Simulation summary

r2SCAN+U+rVV10 predicts that Mn₁₂F₂₃ in Imm2 has a splitting (bipolar) of 1.23 eV.
r2SCAN+U predicts that CoFe₄AlO₈ in R3m has a splitting (bipolar) of 1.37 eV.